DFT results

r²SCAN+rVV10 with HSE06 band edges predicts that WTeS/PtSeTe bilayer (remark: this method failed a lab check: barrier for holes) has a band offset VBM(bottom layer) − VBM(top layer) of 1.08 eV. r²SCAN+rVV10 gives β-TeO₃(123̄2) covered by rutile-type IrO₂(110) a minimum distance across the interface d_min of 1.94 Å and an interface dipole of -1.65 eV. r²SCAN+rVV10 gives monoclinic Cd₉O₂S₇ [P2₁] a shear modulus of 16 GPa and an elastic modulus of 44 GPa. r²SCAN+rVV10 with HSE06 band edges gives monoclinic La₂Si₂O₇(011)/cubic SiGe(110) a band offset VBM(film) − VBM(substrate) of -2.38 eV and a band offset CBM(film) − CBM(substrate) of 3.56 eV. r²SCAN with hybrid band edges gives the amorphous Ca₀.₆Si₀.₄O₁.₀₂N₀.₂₅/4H-SiC interface (remark: a learned potential made the glass; this method failed a lab check: barrier for electrons) a band offset CBM(insulator) − CBM(semiconductor) of 0.760 eV. QSGW with the vertex predicts that monoclinic Ca₂PbTiO₆ [P2₁/c] has a vertex-corrected QSGW band gap of 4.41 eV and a minimum vertical gap E_g,dir at the vertex-corrected QSGW level of 4.68 eV. r²SCAN+rVV10 predicts that Fm-3m Ag(111) on P42/nmc HfO2(001) has a minimum distance across the interface d_min of 2.36 Å and an interface dipole of -0.0140 eV. r²SCAN+rVV10 predicts that cubic Y₂O₃(110) covered by orthorhombic YAlO₃(001) has a separation work of 2.13 J/m2, a minimum distance across the interface d_min of 2.16 Å and an interface dipole of 2.14 eV. PBEsol predicts that orthorhombic Sc₃P [Cmcm] has a shear modulus of 50 GPa and an elastic modulus of 125 GPa. r²SCAN+rVV10 gives orthorhombic ScAlN₂(010) [wurtzite (10-10)] covered by cubic ZnSe(110), fit 2 a separation work of 1.09 J/m2, a minimum distance across the interface d_min of 1.97 Å and an interface dipole of 1.91 eV. r2SCAN predicts that the (110) surface of BeZnGa4SnGeP8 [Pmn21] has a surface formation energy of 0.8 J/m2. r2SCAN gives trigonal Ni₉Ge₂Si [P3̄m1] a crystallographic density D_x of 8.98 g/cm³, an energy above the convex hull of competing phases of 3 meV atom⁻¹, a cohesive energy of 4.83 eV per atom and a total DOS at the Fermi energy of 0.52 per eV per atom.